DFT results

F-terminated amorphous HfO2 (6.7 F nm⁻²), surface Hf atom (bonded to 5 O and F, and to C of the adsorbate; 3.3 Å below the adsorbate-free surface's top heavy atom) beside intact adsorbed AlMe3, adsorbed at a surface density of 0.84 × 10¹⁴ per cm²
functional: r²SCAN on r²SCAN+rVV10 geometries
remark: one small patch, and a learned potential made the glass; the surface is metastable, as it has a lower form
ground-state QTAIM charge of Hf: 2.62 e
q_Bader(Hf) with the core hole (hole charge included): 2.71 e